Simulation summary

Crystal, Symmetry, System, Theory, r2SCAN-based isotropic Migdal–Eliashberg critical temperature corrected for spin-orbit interaction where applicable [K]
Y₄N₃, No. 217, spin-orbit: if heavy, isotropic Eliashberg theory in r2SCAN, 0.0